DFT results

Ba2YZrO6 [No. 12], -2.4% (001) biaxial strain | r2SCAN meta-GGA | longest distance from Zr to its first shell of neighbours 2.095 Å | strain normal to the (001) plane 2.202 %
ZrTi2O6 [No. 8], pressurized to 5 GPa | r2SCAN meta-GGA | longest distance from Zr to its first shell of neighbours 2.330 Å | change in volume -2.644 %
ZrTi2SnS8 [P2/m], +0.75% biaxial strain in the (001) plane | r²SCAN+D3(BJ) | longest distance from Zr to its first shell of neighbours 2.583 Å | strain normal to the (001) plane -0.434 %
BaZrF6 [Cmme], +1.5% biaxial strain in the (001) plane | HSE06 hybrid DFT | longest distance from Zr to its first shell of neighbours 2.262 Å | strain normal to the (001) plane -1.726 %